Within r2SCAN+rVV10, TlAuBr₃(131) surface (Cmc2₁) is found to have a surface energy of 0.22 J/m².

Ni₄Ta₂O₉(101̄1) surface (P3̄c1) was studied in DFT-r2SCAN, where its surface energy equals 1.25 J/m².